compound & symmetry & theory & result \\
\hline
PtBa$_2$Se & #166 & r2SCAN+rVV10 & hole effective mass m$_h$* in the (001) plane 0.87 m₀; hole effective mass along the c axis 0.42 m₀ \\
Ba2LaPtO6 & Fm-3m & r2SCAN & number of electrons in occupied 5d states per Pt atom 7.2; Pt 5d-band center vs. E$_F$ (occupied states) -4.33 eV; number of electrons in occupied 2p states per O atom 4.9; O 2p-band center vs. E$_F$ (occupied states) -2.46 eV \\
CuPd$_6$V & #123 & r2SCAN & mean Bader basin volume V$_{Bader}$ of V 9.8 Å³; mean Bader basin volume V$_{Bader}$ of Pd 15.5 Å³; mean Bader basin volume V$_{Bader}$ of Cu 11.5 Å³ \\
Mg6Zn5Al & Cmmm & r2SCAN & orbital-resolved DOS at E$_F$ for Zn 3d (eV⁻¹ per Zn atom) 0.005; orbital-resolved DOS at E$_F$ for Al 3p (eV⁻¹ per Al atom) 0.46 \\
RbCsSiO$_3$ & #12 & r2SCAN & hole effective mass along a direction 9° from [10$\bar{1}$] 6.7 m₀; hole effective mass along a direction 14° from [101] 21 m₀; m*$_h$,b 34 m₀ \\
ordered Sr$_{1.5}$Ca$_{1.5}$Au$_2$ & #38 & r2SCAN & ρλ product along the least favorable axis 26.9 ×10⁻¹⁶ Ω m² \\
Sc2Ni2Sn3 & Cmcm & r2SCAN & ρλ product along the least favorable axis 26.8 ×10⁻¹⁶ Ω m² \\
Ag$_2$LaAs$_2$ & #139 & r2SCAN & interband ε$_2$ averaged over 800–2500 nm 16 \\
IrSnAuSe$_3$ & #63 & HSE06 & theoretical band gap with SOC 0.00 eV \\
YbHfP2 & R-3m & r2SCAN & number of electrons in occupied 5d states per Yb atom 2.0; number of electrons in occupied 4f states per Yb atom 13.6; Yb 4f-band center vs. E$_F$ (occupied states) -0.31 eV; number of electrons in occupied 5d states per Hf atom 2.8; number of electrons in occupied 3p states per P atom 3.8; P 3p-band center vs. E$_F$ (occupied states) -3.11 eV \\
PdZrSc & #99 & r2SCAN & d ln μ/d ln V of the magnetic moment μ 0.87; bulk modulus 100 GPa \\
Ga$_3$La$_{10}$Te$_3$ & #189 & r2SCAN & plasma frequency 1.77 eV; Fermi velocity v$_F$ (rms) 2.20 ×10⁵ m/s; electrical resistivity times electron MFP 40.2 ×10⁻¹⁶ Ω m²; smallest intraband plasma frequency 1.36 eV; largest intraband plasma frequency 2.38 eV; ρλ product along the best axis 27.1 ×10⁻¹⁶ Ω m² \\
HfThBa$_2$O$_6$ & #87 & r2SCAN & E(VB) − E(VB−1) 0.00 eV \\
TaCoGe & Pnma & r2SCAN & formation energy per atom -0.36 eV/atom \\
SrMo2O4(AsO4)2 & P21/c & r2SCAN & number of electrons in occupied 4d states per Mo atom 3.4; occupied Mo 4d band center relative to the valence band maximum -3.88 eV; number of electrons in occupied 4s states per As atom 0.5; occupied As 4s band center relative to the valence band maximum -8.44 eV; number of electrons in occupied 4p states per As atom 1.1; occupied As 4p band center relative to the valence band maximum -4.65 eV \\
TaCrGaC & P63mc & r2SCAN & magnetic moment per atom 0.00 μB/atom \\